DFT results

Within r2SCAN+D3(BJ), Mo3S3Se2Te (P3m1, no. 156) (+0.8% uniaxial strain along [1-100]) is found to have an E(ε) − E(0) of 0.692 meV/atom and a σ_uniaxial (tensile > 0) of 1.375 GPa.
Within r2SCAN+D4+SOC, CdAlLa2 (Cmmm, no. 65) is found to have a cell volume per atom of 28.7 A^3/atom.
orthorhombic nickel monogermanide (+2% uniaxial strain along [001]) was studied in PET-OMAD-S (machine-learned potential), where its softest optical mode frequency at q = 0 (negative if unstable) equals 99.04 1/cm.
BiIn2LaTe4 (P2/m, no. 10) (+1.2% biaxial strain in the (001) plane) was studied in DFT-LDA, where its softest optical mode frequency at q = 0 (negative if unstable) equals 18.18 1/cm.